DFT results

Co5P3Pr (space group Pnma, No. 62)
functional: r²SCAN
heat of formation: -0.69 eV atom⁻¹

Bi2HfS5 (space group Cmcm, No. 63)
functional: r²SCAN+rVV10
convex hull distance ΔE_hull: 134 meV per atom
cohesive energy (E_coh): 4.22 eV atom⁻¹
ρ: 5.61 g/cc
heat of formation with spin-orbit effects included: -0.740 eV atom⁻¹

Ba2BiMnS5 (space group Cmc21)
functional: r²SCAN+rVV10
maximum sphere-projected spin moment: 3.48 Bohr magnetons
energy of the lowest competing magnetic order relative to the lowest altermagnetic order: -6.7 meV per magnetic atom

SbSe8Zr3 (space group R-3m, No. 166)
functional: r²SCAN+rVV10
N(E_F) including spin-orbit coupling: 0.20 per eV per atom

Y2AuZn4Al3 (space group P-4m2)
functional: r²SCAN
mean Bader basin volume V_Bader of Y: 16.8 Å3
mean Bader basin volume V_Bader of Au: 26.1 Å3
mean Bader basin volume V_Bader of Zn: 21.2 Å3
mean Bader basin volume V_Bader of Al: 13.4 Å3

AgAs2Ba (space group Cmcm, No. 63)
functional: r²SCAN+rVV10
stiffness coefficient c11: 85.2 GPa
stiffness coefficient c12: 44.5 GPa
stiffness coefficient c13: 45.4 GPa
stiffness coefficient c22: 105 GPa
stiffness coefficient c23: 40.0 GPa
stiffness coefficient c33: 101 GPa

Cs2O4Pa (space group I4/mmm, No. 139)
functional: r²SCAN
number of 5p electrons per cesium atom in filled states: 5.9
occupied Cs 5p band center relative to the Fermi level: -7.11 eV
number of 6d electrons per protactinium atom in filled states: 1.7
occupied Pa 6d band center relative to the Fermi level: -2.70 eV
number of 5f electrons per protactinium atom in filled states: 1.6
occupied Pa 5f band center relative to the Fermi level: -1.57 eV

K3O6RbTe2 (space group P321, No. 150)
functional: r²SCAN shifted to the HSE06 gap
long-wavelength refractive index: 1.70
clamped-ion dielectric permittivity ε(∞): 2.91
n(589 nm): 1.74
long-wavelength birefringence: 0.096
birefringence at a wavelength of 589 nm: 0.108
Abbe number (ν_d): 29

GaNbO6Sr2 (space group I4/m, No. 87)
functional: r²SCAN
average QTAIM charge of Sr: 1.63 e
average QTAIM charge of Ga: 2.03 e
average QTAIM charge of Nb: 2.84 e
average QTAIM charge of O: -1.36 e

La4CSe2S (space group P2/m)
functional: HSE06
computed E_g: 0.00 eV

AgP2 (space group C2/m, No. 12)
functional: r²SCAN
average QTAIM charge of Ag: 0.24 e
average QTAIM charge of P: -0.12 e

C3Nb2Si3V4 (space group C2/c, No. 15)
functional: r²SCAN
spectral position of the reflectivity minimum: 430 nm
dip reflectivity R_dip: 42 %

Cu2S2Sr (space group Fddd, No. 70)
functional: HSE06
computed E_g: 1.93 eV

NiPt8Al2 (space group C2/m)
functional: r²SCAN
normalized volume derivative of the magnetic moment, (V/M)(dM/dV): 1.83
incompressibility K: 229 GPa

Mg2SrY (space group P4/mmm, No. 123)
functional: r²SCAN
reflectance at 450 nm: 51 %
reflectance at 550 nm: 47 %
reflectance at 633 nm: 51 %
reflectance at 650 nm: 52 %

antiperovskite Sc3InN (space group Pm-3m)
functional: r²SCAN
reflectance at 450 nm: 53 %
reflectance at 550 nm: 45 %
reflectance at 633 nm: 53 %
reflectance at 650 nm: 55 %